Tl2SCl4Br2 (I4/mmm, No. 139), on the lattice of Cs2SCl4Br2 by DD-RSH-CAM -> theoretical band gap 3.57 eV